PdNi3GeSi (P3m1) | vdW-DF-cx | computed band gap 0.00 eV
CoNi (P-3m1) | PBEsol | volume 10.4 Å³/atom
HfCoSi2 (Cmcm), (100) surface, 9.3 Å film | PBEsol | computed band gap 0.00 eV
BaSrPtZn (R3m) | r2SCAN | volume 35.4 Å³/atom
Nb2Mo2CN3 (P2/m), N-site P (site 2 of 3), site fraction 1/12 | HSE06 | density of states within about 0.4 eV of the Fermi level 0.213 states/eV per atom
Nb6Mo5Mn (Immm), neutral H interstitial, 24 atoms/cell | BEEF-vdW | density of states within about 0.4 eV of the Fermi level 0.655 states/eV per atom
ZrTi4Ir (C2/m), (010) surface, 6.7 Å film | PBEsol | work function 4.34 eV
Sn2HgBi2(001) (P-1), slab thickness = 11.5 Å | HSE06 (remark: doubtful: it includes the strain energy of another functional's geometry) | surface energy 0.39 J/m2